Task: estimate the r²SCAN+rVV10 result for K₃Te₂S [P6̄2m].
Answer: electrons per atom (filled shells, S 3p) 4.8 and band centre from the valence band top (filled shells, S 3p) -2.45 eV

Task: estimate the DFT (r2SCAN) result for Sr₃RhAmO₆ [R3̄c].
Answer: electrons per atom (filled shells, O 2p) 5.1 and band centre from the valence band top (filled shells, O 2p) -3.81 eV

Task: estimate the DFT (r2SCAN) result for BaNi2In5 [Immm].
Answer: electrons per atom (filled shells, In 5p) 2.2 and band centre from the Fermi level (filled shells, In 5p) -3.02 eV

Q: What does DFT (r2SCAN) give for CsIF₈ [P4/nmm]?
A: The electrons per atom (filled shells, Cs 5p) is 6.0, the band centre from the valence band top (filled shells, Cs 5p) is -3.58 eV, the electrons per atom (filled shells, I 5p) is 1.3, the band centre from the valence band top (filled shells, I 5p) is -6.18 eV, the electrons per atom (filled shells, F 2p) is 5.5 and the band centre from the valence band top (filled shells, F 2p) is -1.99 eV.

Task: estimate the DFT (r2SCAN) result for LaIr₃Si₇ [R3̄c].
Answer: electrons per atom (filled shells, La 5d) 2.3, band centre from the valence band top (filled shells, La 5d) -4.32 eV, electrons per atom (filled shells, La 4f) 0.3, band centre from the valence band top (filled shells, La 4f) -2.74 eV, electrons per atom (filled shells, Ir 5d) 8.0 and band centre from the valence band top (filled shells, Ir 5d) -4.21 eV

Task: estimate the DFT (r2SCAN) result for Ba₂Y₂O₅ [P4/mmm].
Answer: electrons per atom (filled shells, Ba 5p) 5.9, band centre from the valence band top (filled shells, Ba 5p) -11.47 eV, electrons per atom (filled shells, Y 4d) 1.4, band centre from the valence band top (filled shells, Y 4d) -2.13 eV, electrons per atom (filled shells, O 2p) 5.1 and band centre from the valence band top (filled shells, O 2p) -1.54 eV

Q: What does r²SCAN+rVV10 give for CsAuSe [Cmcm]?
A: The electrons per atom (filled shells, Cs 5p) is 6.0, the band centre from the valence band top (filled shells, Cs 5p) is -8.66 eV, the electrons per atom (filled shells, Au 5d) is 9.6, the band centre from the valence band top (filled shells, Au 5d) is -3.40 eV, the electrons per atom (filled shells, Se 4p) is 4.9 and the band centre from the valence band top (filled shells, Se 4p) is -2.40 eV.

Task: estimate the r²SCAN+rVV10 result for Li₂ThSnCl₈ [P1̄].
Answer: electrons per atom (filled shells, Cl 3p) 5.4 and band centre from the valence band top (filled shells, Cl 3p) -2.43 eV

Task: estimate the DFT (r2SCAN) result for Hf₄GaAl [P4/mcc].
Answer: electrons per atom (filled shells, Al 3p) 2.5 and band centre from the Fermi level (filled shells, Al 3p) -2.29 eV

Q: What does r²SCAN+rVV10 give for BaMo3Te3 [P63/m]?
A: The electrons per atom (filled shells, Ba 5p) is 6.0, the band centre from the Fermi level (filled shells, Ba 5p) is -14.86 eV, the electrons per atom (filled shells, Mo 4d) is 5.3, the band centre from the Fermi level (filled shells, Mo 4d) is -3.35 eV, the electrons per atom (filled shells, Te 5s) is 1.8 and the band centre from the Fermi level (filled shells, Te 5s) is -12.54 eV.

Task: estimate the r²SCAN+rVV10 result for TaNbTe4 [P1].
Answer: electrons per atom (filled shells, Ta 5d) 4.1, band centre from the Fermi level (filled shells, Ta 5d) -2.49 eV, electrons per atom (filled shells, Nb 4d) 4.3, band centre from the Fermi level (filled shells, Nb 4d) -2.47 eV, electrons per atom (filled shells, Te 5s) 1.8 and band centre from the Fermi level (filled shells, Te 5s) -11.44 eV

Task: estimate the DFT (r2SCAN) result for Rb2GdGaSi4O12 [C2/c].
Answer: electrons per atom (filled shells, Ga 4s) 0.5, band centre from the valence band top (filled shells, Ga 4s) -6.54 eV, electrons per atom (filled shells, Ga 4p) 0.8, band centre from the valence band top (filled shells, Ga 4p) -4.08 eV, electrons per atom (filled shells, Si 3p) 0.9 and band centre from the valence band top (filled shells, Si 3p) -4.37 eV

Q: What does DFT (r2SCAN) give for Sr₃Rh₆Bi₅ [Pmmn]?
A: The electrons per atom (filled shells, Rh 4d) is 8.6, the band centre from the Fermi level (filled shells, Rh 4d) is -2.22 eV, the electrons per atom (filled shells, Bi 6s) is 1.7, the band centre from the Fermi level (filled shells, Bi 6s) is -11.48 eV, the electrons per atom (filled shells, Bi 6p) is 3.5 and the band centre from the Fermi level (filled shells, Bi 6p) is -3.34 eV.

Q: What does DFT (r2SCAN) give for Pa₂O₂Se [P3̄m1]?
A: The electrons per atom (filled shells, Se 4p) is 4.2 and the band centre from the Fermi level (filled shells, Se 4p) is -4.85 eV.

Q: What does DFT (r2SCAN) give for Y₃Ir₂Si₂ [Pbcm]?
A: The electrons per atom (filled shells, Y 4d) is 2.0, the band centre from the Fermi level (filled shells, Y 4d) is -2.56 eV, the electrons per atom (filled shells, Ir 5d) is 8.1, the band centre from the Fermi level (filled shells, Ir 5d) is -3.20 eV, the electrons per atom (filled shells, Si 3p) is 3.0 and the band centre from the Fermi level (filled shells, Si 3p) is -3.29 eV.

Q: What does r²SCAN+rVV10 give for Ag₂HfI₈ [C2/m]?
A: The electrons per atom (filled shells, Ag 4d) is 9.9, the band centre from the valence band top (filled shells, Ag 4d) is -3.28 eV, the electrons per atom (filled shells, Hf 5d) is 2.6, the electrons per atom (filled shells, I 5p) is 5.2 and the band centre from the valence band top (filled shells, I 5p) is -1.98 eV.

Task: estimate the DFT (r2SCAN) result for La₃Si₂ [Immm].
Answer: electrons per atom (filled shells, La 5d) 2.2, band centre from the Fermi level (filled shells, La 5d) -1.61 eV, electrons per atom (filled shells, La 4f) 0.1, band centre from the Fermi level (filled shells, La 4f) -1.23 eV, electrons per atom (filled shells, Si 3p) 2.9 and band centre from the Fermi level (filled shells, Si 3p) -2.11 eV

Task: estimate the DFT (r2SCAN) result for BaLuHO₂ [P3₂21].
Answer: electrons per atom (filled shells, Ba 5p) 5.9, band centre from the valence band top (filled shells, Ba 5p) -11.35 eV, electrons per atom (filled shells, Lu 5d) 1.5, band centre from the valence band top (filled shells, Lu 5d) -2.23 eV, electrons per atom (filled shells, Lu 4f) 14 and band centre from the valence band top (filled shells, Lu 4f) -1.75 eV

Q: What does DFT (r2SCAN) give for Cu₃NiSe₄ [I4̄2m]?
A: The electrons per atom (filled shells, Cu 3d) is 9.6, the band centre from the Fermi level (filled shells, Cu 3d) is -2.58 eV, the electrons per atom (filled shells, Ni 3d) is 8.6, the band centre from the Fermi level (filled shells, Ni 3d) is -2.42 eV, the electrons per atom (filled shells, Se 4p) is 4.7 and the band centre from the Fermi level (filled shells, Se 4p) is -3.40 eV.

Q: What does DFT (r2SCAN) give for LuAuIn [P-62m]?
A: The electrons per atom (filled shells, Lu 5d) is 2.2, the band centre from the Fermi level (filled shells, Lu 5d) is -2.84 eV, the electrons per atom (filled shells, Lu 4f) is 14, the band centre from the Fermi level (filled shells, Lu 4f) is -5.53 eV, the electrons per atom (filled shells, Au 5d) is 9.5 and the band centre from the Fermi level (filled shells, Au 5d) is -5.42 eV.

Task: estimate the DFT (r2SCAN) result for Sr₃Ag₂Ga₇ [R3̄m].
Answer: electrons per atom (filled shells, Ag 4d) 9.8, band centre from the Fermi level (filled shells, Ag 4d) -5.30 eV, electrons per atom (filled shells, Ga 4s) 1.3, band centre from the Fermi level (filled shells, Ga 4s) -6.05 eV, electrons per atom (filled shells, Ga 4p) 2.4 and band centre from the Fermi level (filled shells, Ga 4p) -2.79 eV

Task: estimate the DFT (r2SCAN) result for Ga₈Al [P1̄].
Answer: electrons per atom (filled shells, Ga 4s) 1.2, band centre from the Fermi level (filled shells, Ga 4s) -5.68 eV, electrons per atom (filled shells, Ga 4p) 1.9, band centre from the Fermi level (filled shells, Ga 4p) -4.10 eV, electrons per atom (filled shells, Al 3p) 1.9 and band centre from the Fermi level (filled shells, Al 3p) -4.63 eV

Task: estimate the r²SCAN+rVV10 result for Rb₃Y₃ZrTe₈ [R3̄m].
Answer: electrons per atom (filled shells, Rb 4p) 6.0, band centre from the valence band top (filled shells, Rb 4p) -11.38 eV, electrons per atom (filled shells, Y 4d) 1.8, electrons per atom (filled shells, Zr 4d) 2.6, electrons per atom (filled shells, Te 5s) 1.8 and band centre from the valence band top (filled shells, Te 5s) -10.29 eV

Q: What does r²SCAN+rVV10 give for C₉H₁₃NO₂S [P2₁]?
A: The electrons per atom (filled shells, N 2p) is 3.7, the band centre from the valence band top (filled shells, N 2p) is -5.33 eV, the electrons per atom (filled shells, S 3p) is 1.4 and the band centre from the valence band top (filled shells, S 3p) is -7.53 eV.